Simulation summary

Compound & Method & Remark & Adatom binding energy at the foot of the step, relative to the free atom (negative if bound) [eV] \\
\hline
a single Nb adatom at an A step (with a square microfacet) of Ni(111) & RPBE & the same calculation in r2SCAN+rVV10 missed its lab check on metal adatoms; the adatom is metastable, as it's lower once it enters or rearranges the surface & -6.211 \\
a single In adatom at a B step (with a triangular microfacet) of Pt(111) & GGA-PBEsol & the same calculation in r2SCAN+rVV10 missed its lab check on metal adatoms & -4.647 \\